DFT results

alpha-GaN, Al_Ga-Be_Ga associate, charge 0, spin 1/2, about Cs symmetry, nucleus: Al with 4 N at 1.88 to 1.90 Å, part of the defect, 1.89 Å from the atom with the most spin by r²SCAN on HSE06 geometries → ²⁷Al quadrupolar coupling constant 4.17 MHz, ∫(ρ↑ − ρ↓) dV over the atom's Voronoi cell -0.003 electrons
alpha-Al2O3 [R-3c], Cl on O's site next to N on O's site, charge +1, spin 1/2, about C1 symmetry, nucleus: Al with 4 O at 1.75 to 2.13 Å, 1 N at 2.02 Å and 1 Cl at 2.15 Å, 2.02 Å from the atom with the most spin by DD-PBE0 on HSE06 geometries → ²⁷Al quadrupolar coupling constant 8.00 MHz, ∫(ρ↑ − ρ↓) dV over the atom's Voronoi cell 0.008 electrons
wurtzite AlN [P63mc], S on N's site next to Si on Al's site, charge +1, spin 1/2, about Cs symmetry, nucleus: Al with 4 N at 1.87 to 1.90 Å, 4.94 Å from the atom with the most spin, mean of 2 alike by r²SCAN on HSE06 geometries → ²⁷Al quadrupolar coupling constant 1.92 MHz, ∫(ρ↑ − ρ↓) dV over the atom's Voronoi cell 0.007 electrons
m-ZrO2, Al_Zr-Ge_Zr associate, charge 0, spin 1/2, about C1 symmetry, nucleus: Al with 6 O at 1.88 to 2.01 Å, part of the defect, 1.93 Å from the atom with the most spin by DFT-HSE06 (remark: a lower, rearranged state exists) → ²⁷Al quadrupolar coupling constant 3.83 MHz, η 0.29, ∫(ρ↑ − ρ↓) dV over the atom's Voronoi cell -0.007 electrons, s contribution to the site's PAW-sphere spin magnetisation -0.002 electrons, p contribution to the site's PAW-sphere spin magnetisation -0.004 electrons, d contribution to the site's PAW-sphere spin magnetisation -0.001 electrons
3C-SiC, Al_Si-C_Si associate, 3C polytype, charge 0, spin 1/2, about Cs symmetry, nucleus: Al with 4 C at 1.95 to 2.19 Å, part of the defect, 2.19 Å from the atom with the most spin by DFT-HSE06 → ²⁷Al quadrupolar coupling constant 17.8 MHz, η 0.04, ∫(ρ↑ − ρ↓) dV over the atom's Voronoi cell 0.056 electrons, s contribution to the site's PAW-sphere spin magnetisation -0.004 electrons, p contribution to the site's PAW-sphere spin magnetisation 0.028 electrons, d contribution to the site's PAW-sphere spin magnetisation 0.012 electrons
rutile GeO2 [P42/mnm, no. 136], Al_Ge-v_O associate, charge 0, spin 1/2, about C2v symmetry, nucleus: Al with 5 O at 1.77 to 1.86 Å, part of the defect, 3.72 Å from the atom with the most spin by r²SCAN on HSE06 geometries (remark: this charge is never the stable one) → ²⁷Al quadrupolar coupling constant 5.49 MHz, ∫(ρ↑ − ρ↓) dV over the atom's Voronoi cell 0.030 electrons
MgO [Fm-3m], Al on Mg's site next to N on O's site, charge +1, spin 1/2, about C2v symmetry, nucleus: Al with 5 O at 1.95 to 1.99 Å and 1 N at 1.98 Å, part of the defect, 1.98 Å from the atom with the most spin by DFT-HSE06 → ²⁷Al quadrupolar coupling constant -5.65 MHz, η 0.01, ∫(ρ↑ − ρ↓) dV over the atom's Voronoi cell -0.005 electrons, s contribution to the site's PAW-sphere spin magnetisation -0.003 electrons, p contribution to the site's PAW-sphere spin magnetisation -0.005 electrons
baddeleyite-type HfO2, Al_Hf-W_Hf associate, charge -2, spin 3/2, about C1 symmetry, nucleus: Al with 6 O at 1.86 to 2.18 Å, part of the defect, 3.79 Å from the atom with the most spin by DD-PBE0 on HSE06 geometries → ²⁷Al quadrupolar coupling constant 3.52 MHz, ∫(ρ↑ − ρ↓) dV over the atom's Voronoi cell 0.004 electrons